First-principles data

crystal  case  functional  remark  result
H/Si(001)-(2×1) (fully covered apart from the reacting sites)  band of the scissor of SiH2 bonded to C and Ge (one mode per cell) at the reacting site after the step SiH3CH3(g) → SiH2CH3* + H* (at the two atoms of one dimer (bare Ge and bare Ge)), 2.4 nm² surface cell  rev-vdW-DF2  the product may have lower forms  harmonic wavenumber 905 cm^-1
reactant complex of the gas-phase abstraction Ru(chd)(CO)3 + H → Ru(cyclo[CH2CHCHCHCHCH])(CO)3 + H2  doublet; chd: 1,3-cyclohexadiene  ωB97M-V//ωB97X-D3(BJ)  not checked against measurements  H(298 K) − ΣH(free reactants, 298 K) -90.6 kJ mol⁻¹